{"formula": "orthorhombic Au-Cu compound Au₆Cu₅", "sg": "Immm, No. 71", "xc": "DFT-PBEsol", "bulk elastic modulus [GPa]": 153}
{"formula": "orthorhombic Sr₄SiGeO₈", "sg": "Cmmm, No. 65", "xc": "rigid-ion Morse (force field)", "bulk elastic modulus [GPa]": 132}
{"formula": "monoclinic Zn₃STe₂", "sg": "Cc, No. 9", "xc": "PET-MAD-S 1.6 (machine-learned potential)", "bulk elastic modulus [GPa]": 54}
{"formula": "monoclinic Ni₃Pd₂PtMnFe", "sg": "Pm, No. 6", "xc": "DFT-PBEsol", "bulk elastic modulus [GPa]": 205}
{"formula": "rhombohedral Ga₂In₂BAs₅", "sg": "R3m, No. 160", "xc": "PET-MAD-S 1.6 (machine-learned potential)", "bulk elastic modulus [GPa]": 65}
{"formula": "Ba2MgMoO6", "sg": "Fm-3m", "xc": "DFT-HSE06", "bulk elastic modulus [GPa]": 134}
{"formula": "rhombohedral Sr-Pd-Al compound Sr₃Pd₇Al₂", "sg": "R3̄m, No. 166", "xc": "DFT-PBEsol", "bulk elastic modulus [GPa]": 96}
{"formula": "tetragonal Sr-Rh-Zn compound SrRhZn", "sg": "P4/nmm, No. 129", "xc": "PET-OMAD-S (machine-learned potential)", "bulk elastic modulus [GPa]": 36}
{"formula": "Rb4BeP2", "sg": "R-3m", "xc": "PET-MAD-S 1.6 (machine-learned potential)", "bulk elastic modulus [GPa]": 17}
{"formula": "orthorhombic GaAl₃Sb₂As₂", "sg": "Cmm2, No. 35", "xc": "DFT-PBEsol", "bulk elastic modulus [GPa]": 61}
{"formula": "tetragonal PoGa₂Se₄", "sg": "I4/m, No. 87", "xc": "PET-MAD-S 1.6 (machine-learned potential)", "bulk elastic modulus [GPa]": 23}
{"formula": "chalcopyrite AlCuTe₂", "xc": "BEEF-vdW", "bulk elastic modulus [GPa]": 47}